DFT results

Crystal  Space group  System  Theory  Result
Ga1 Ge2 Na5  P2$_{1}$/m  -  r2SCAN  magnetic moment per atom 0.0 Bohr magnetons per atom
Sc2Mo  P4/nmm  (001) surface  the study of adsorption in HSE06 (starting from r2SCAN's structures)  E$_{ad}$ of H using HSE06 -0.88 eV